First-principles data

crystal & symmetry & system & functional & density of states within about 0.2 eV of the Fermi level [states/eV per atom] \\
\hline
Nb2IrSi2 & P4/mbm & (100) surface, 6.1 Å film & r²SCAN & 0.584 \\